formula & space group & method & remark & result \\
\hline
Mg3Ni20P6 & Fm-3m & r2SCAN & without LO-TO splitting & highest-frequency Γ mode without LO–TO splitting 460 cm^-1 \\
CrSc$_2$MnO$_6$ & P2$_1$/c, monoclinic & r2SCAN+U & - & √⟨u_a²⟩ of Cr at 298 K 0.054 Å; rms vibrational amplitude of Cr in the b direction at 298 K 0.053 Å; rms displacement of Cr along c at 298 K 0.057 Å; √⟨u_a²⟩ of O at 298 K 0.071 Å; rms vibrational amplitude of O in the b direction at 298 K 0.068 Å; rms displacement of O along c at 298 K 0.077 Å \\